| Formula | Case | Functional | Remark | Interlayer spacing d (between the facing atomic planes) [Å] | out-of-plane potential difference (top minus bottom, in vacuum) [mV] | Rigid-layer shear (C) mode frequency [cm^-1] | ω_LBM (rigid layers) [cm^-1] | E_VB(K) − E_(VB−1)(K) [meV] | V_top − V_bottom (mean electrostatic potential at each layer's atoms) [mV] |
|---|---|---|---|---|---|---|---|---|---|
| a bilayer of MoSSe (Se-Mo-S from the bottom) on MoSSe (S-Mo-Se from the bottom) in AbA BcB stacking | at -4% biaxial strain, sites lettered from the bottom, anions in capitals | LDA | not checked against measurements | 3.196 | -27.5 | 18.9 | 30.3 | 36 | -23.2 |